Simulation summary

Q: What does r²SCAN+D3(BJ)-ATM give for a sheet of S8TiZr3?
A: The ionization potential (IP) is 6.66 eV.

Q: What does BEEF-vdW give for a sheet of Nb2PtSe6 [C2/m, no. 12] (1 layer thick)?
A: The computed band gap Eg is 0.00 eV.

Q: What does WC give for a neutral Hg vacancy (site 2 of 3) in CrHg5O6 [C2/c] (24-atom cell)?
A: The computed maximum gap around the Fermi energy is 0.819 eV and the computed HOMO-LUMO gap is 0.819 eV.

Q: What does HSE06 hybrid DFT give for Mo2PdV3 [P4/mmm, no. 123]?
A: The density of electronic states g(E) within roughly 0.4 eV on either side of the Fermi level is 0.734 states/eV per atom.

Task: estimate the PET-OMAD-S (machine-learned potential) result for BiC2V5Zr6 [R3m, no. 160] (middle dopant pair) (remark: doubtful: the cells may differ in a second way, such as a distortion that only some of them made, so their differences needn't come from the stated change).
Answer: pair interaction energy E_int (negative values indicate attraction) -0.094 eV

Task: estimate the HSE06 hybrid DFT result for the C2CaCoFe (100) surface [I-4m2, no. 119] (8.5 Å thick film).
Answer: vacuum work function 4.05 eV

Task: estimate the r2SCAN meta-GGA result for a Rb-on-Ba substitution (Rb_Ba) in Ba2Nb5O9 [P4/mmm, no. 123] (substituted fraction x = 1/4).
Answer: cell length a 4.166 angstrom, c-axis lattice parameter 12.29 angstrom, ⟨d⟩ from the doped site to its 12 NNs 2.942 angstrom and ΔV_atom/V_atom -0.327 %

Q: What does r²SCAN+rVV10 give for the scheelite-type barium molybdate (001) surface (12.6 Å thick film)?
A: The EA is 2.76 eV.